Calculated properties

G0W0@ωB97X-D3(BJ)//ωB97X-D3(BJ) run on gaseous SiH(NH2)3, name: triaminosilane (remark: not checked against measurements) finished: binding energy of occupied level 10 counted down from the HOMO, degenerate levels counted once = 26.3 eV, binding energy of occupied level 11 counted down from the HOMO, degenerate levels counted once = 27.1 eV